{"compound": "Sr3Ni4Ge4", "space_group": "I-43m", "method": "r²SCAN", "mean Bader basin volume V_Bader of Sr [Å^3]": 18.4, "mean Bader basin volume V_Bader of Ni [Å^3]": 15.0, "mean Bader basin volume V_Bader of Ge [Å^3]": 23.6}